Simulation summary

At the DFT (r2SCAN) level, interstitial Mn in SrAl2O4 (P63) shows an Eb of one added Mn atom of -3.84 eV, an effective volume of one added manganese atom of 6.2 Å3 and a change in total magnetic moment of the cell on adding one Mn atom of 5 μB.
According to r2SCAN+rVV10, interstitial Mn in wurtzite InP (P63mc) (remark: may include the filling of a band) has an Eb of one added Mn atom of -2.51 eV.
According to r2SCAN+rVV10, Mn_i in Mg2TeSe (R3m) (remark: may include the filling of a band) has an Eb of one added Mn atom of -3.17 eV.
At the DFT (r2SCAN) level, Mn_i in Mn2Fe(CN)6 (manganese(II) hexacyanoferrate(II)) (P-31m) shows an Eb of one added Mn atom of -1.95 eV, an effective volume of one added manganese atom of 5.5 Å3 and a change in total magnetic moment of the cell on adding one Mn atom of 3 μB.